Zr2FeOs3 in P63/mmc was studied in GGA-PBE, where its formation energy equals -0.4 eV/atom.